First-principles data

| crystal | space group | case | theory | remark | result |
|---|---|---|---|---|---|
| SnPb₄S₅ | C2/m, No. 12 | neutral sulfur-site vacancy (site 3 of 3), calculated in a cell of 30 atoms | rev-vdW-DF2 | - | theoretical electronic gap between occupied and empty levels 0.104 eV |
| rocksalt stannous selenide | - | cobalt at the tin position, dopant: Co, 3.7% | PBEsol | - | theoretical electronic gap between occupied and empty levels 0.000 eV |
| GaIn₇P₄As₄ | R3m, No. 160 | neutral phosphorus-site vacancy (site 1 of 4), calculated in a cell of 48 atoms | PBEsol | doubtful: the moment doesn't fit the electron count, so bands are partly filled on this k-mesh | theoretical electronic gap between occupied and empty levels 0.000 eV |
| MnCl4 | C2/c | neutral Mn vacancy, 30-atom cell | HSE06 | - | theoretical electronic gap between occupied and empty levels 0.508 eV; M_tot per cell 13 μ_B; largest atomic spin magnetic moment 3.141 μ_B |
| LiFeW2O8 | C2/c | Ni substituting for Fe, 1 in 4 | HSE06 | not the ground state | theoretical electronic gap between occupied and empty levels 1.875 eV; M_tot per cell 16 μ_B; largest atomic spin magnetic moment 4.165 μ_B |
| Cd₅Mg₂Te₇ | R3m, No. 160 | antimony at the tellurium position (site 6 of 7), 1 of 21 replaced | DD-r²SCANH | - | theoretical electronic gap between occupied and empty levels 0.000 eV |
| copper(II) metasilicate | Pmma, No. 51 | bismuth at the silicon position, 1 of 6 replaced | HSE06 | not the ground state | theoretical electronic gap between occupied and empty levels 1.479 eV; M_tot per cell 5 μ_B; largest atomic spin magnetic moment 0.779 μ_B |
| β-GaSe | P63/mmc | Ag substituting for Se, 1 in 16 | DD-r²SCANH | - | theoretical electronic gap between occupied and empty levels 0.000 eV |
| FeTl₃Cl₅ | Fmmm, No. 69 | - | HSE06 | - | theoretical electronic gap between occupied and empty levels 2.994 eV; largest atomic spin magnetic moment 3.520 μ_B |
| Ge₁₁C | C2, No. 5 | - | LDA | - | theoretical electronic gap between occupied and empty levels 0.066 eV |
| Cd3Hg4ZnTe8 | Pm | - | SCAN+rVV10 | - | theoretical electronic gap between occupied and empty levels 0.016 eV |
| Ba₃SeF₃ | R3̄, No. 148 | arsenic at the selenium position, 1 of 4 replaced | CAM-B3LYP | - | theoretical electronic gap between occupied and empty levels 2.501 eV; M_tot per cell 1 μ_B; largest atomic spin magnetic moment 0.014 μ_B |
| Ga₃As₂Sb | P4̄m2, No. 115 | neutral antisite arsenic on the antimony sublattice, calculated in a cell of 24 atoms | PBEsol | - | theoretical electronic gap between occupied and empty levels 0.000 eV |
| Rb2CdSn | Cmcm | neutral Cd vacancy, 32-atom cell | PBEsol | - | theoretical electronic gap between occupied and empty levels 0.000 eV |
| germanium(IV) oxide | Ama2, No. 40 | indium at the germanium position, 1 of 12 replaced | HISS | - | theoretical electronic gap between occupied and empty levels 3.394 eV; M_tot per cell 1 μ_B; largest atomic spin magnetic moment 0.823 μ_B |
| strontium aluminum niobate | Fm3̄m, No. 225 | mercury at the aluminum position, 1 of 4 replaced | PBEsol | - | theoretical electronic gap between occupied and empty levels 0.000 eV |